First-principles data

B1 Cs1 Na2 O3 (space group Pmmn), (100) surface, 14.7 Å film | SevenNet-l3i5+D3(BJ) (machine-learned potential) | γ_surf: 0.87 J/m^2
zincblende MgSe (space group F-43m), (110) surface, 12.6 Å film | RPBE (remark: doubtful: it includes the strain energy of another functional's geometry) | γ_surf: 0.37 J/m^2
hcp Cu (space group P63/mmc), (0001) surface, 6.2 Å film | EAM (force field) | γ_surf: 1.17 J/m^2 [measured: Cu (Fm-3m): mean surface energy = 1.67 J/m² (near melting point)]
As3 P1 (space group R-3m), (10-11) surface, 16.2 Å film | DFT (PBEsol) | γ_surf: 0.35 J/m^2